Computed values

Compound & Symmetry & Theory & Remark & Formation energy from the elements [eV/atom] \\
\hline
gallium aluminum nitride GaAlN2 & #156 & hybrid DFT (HSE06) & doubtful: it includes the strain energy of another functional's geometry & -1.07 \\